First-principles data

Crystal	Space group	Case	Method	Remark	Specific surface energy [J m⁻²]
HgAsP (11-20)	R3m	7.0 Å film	HSE06 hybrid DFT	doubtful: it includes the strain energy of another functional's geometry	0.34
Cu2GeSSe2 (100)	Cmc21	17.3 Å film	BLYP	doubtful: it includes the strain energy of another functional's geometry	0.10
ZrAg2In	Fm-3m	(110) surface, 7.1 Å film	DFT (PBEsol)	-	1.35
Sc4FeZn3 (110)	P4/mmm	11.3 Å film	MACE-MPA-0 (machine-learned potential)	-	1.29
HgZnSe2 (110)	I-42d	6.3 Å film	HSE06 hybrid DFT	-	0.28
Fe5Ga (100)	C2/m	13.8 Å film	MACE-MPA-0 (machine-learned potential)	-	2.46
TiWN2 (11-20)	P3m1	4.6 Å film	PET-MAD-S 1.6 (machine-learned potential)	-	1.58
full-Heusler ScAu2Al (110)	-	6.9 Å film	PET-OMat-S (machine-learned potential)	-	1.04
YPtPdIn	F-43m	(110) surface, 11.8 Å film	PET-MAD-S 1.6 (machine-learned potential)	-	1.00
RbPtO6I (11-20)	P312	5.2 Å film	vdW-DF2	doubtful: it includes the strain energy of another functional's geometry	0.36
tetragonal CsO2 (001)	I4/mmm	7.1 Å film	CHGNet 0.3.0 (machine-learned potential)	-	0.10
CsHSe (11-20)	R3m	14.0 Å film	PET-OMat-S (machine-learned potential)	-	0.13
Sc3CoZn2 (110)	P4/mmm	4.5 Å film	r2SCAN meta-GGA	doubtful	1.47
AgZnGa (11-20)	P3m1	4.4 Å film	HSE06 hybrid DFT	doubtful: it includes the strain energy of another functional's geometry	0.75
NiSn	P6/mmm	(10-11) surface, 5.2 Å film	r2SCAN meta-GGA	-	1.00
Ba8ZnGa2	C2/m	(110) surface, 16.4 Å film	DFT (PBEsol)	-	0.48